DFT results

Rb2TaCl6 [Fm-3m] by PBEsol → bulk modulus 14 GPa
Hf₂GeN [P6₃/mmc, hexagonal], in the Ti₂GeN lattice by r²SCAN → density of states within about 0.2 eV of the Fermi level 0.278 states/eV per atom
Mg₃BeS₂Se₂ [R3m, rhombohedral] by LDA → calculated band gap 2.49 eV
Ba₂AgP (barium silver phosphide) [R3m, rhombohedral] by r²SCAN → lattice constant a 4.667 Å, lattice constant c 24.54 Å, density 4.449 g/cm³, mean distance to the nearest neighbour 3.280 Å
Mo-Ru-Ag-Rh compound Mo₂Ru₃Ag₂Rh [Amm2, orthorhombic] by PBEsol (remark: without LO-TO splitting) → top optical phonon 251 cm-1
Cu-Al compound Cu₂Al₃ [P-3m1, trigonal] by r²SCAN → lowest optical phonon at the zone centre (negative if imaginary) 129.8 cm⁻¹
Cs₂Li₄Br₅Cl [I-42m, tetragonal], +2.4% shear, axes [100] and [001] by PBEsol → calculated smallest direct gap 4.613 eV
zinc-blende GaN [F-43m], +1% biaxial strain in the (110) plane by GFN1-xTB (tight binding) → energy relative to the unstrained cell 1.604 meV/atom, mean in-plane stress, positive in tension 1.946 GPa